Simulation summary

Crystal; Case; Method; Remark; Activation barrier (from the adsorbed state) [eV]; Transition-state energy (relative to the separated reactants) [eV]; Reverse barrier (from the adsorbed products) [eV]
α-cristobalite SiO2(101) slab with 4.9 single Si–OH groups per square nanometer of surface; "reaction O-Al(iBu)2* + H2O → O-Al(iBu)(OH)* + isobutane (co-reactant's ligand exchange; following O-H* + Al(iBu)3 → O-Al(iBu)2* + isobutane; the grafted Al is bonded to one O and one OH of the surface), simulation cell of area 1.63 nm²"; RPBE//r2SCAN+rVV10; r2SCAN+rVV10 missed its lab check on barriers; 0.72; 0.17; 1.28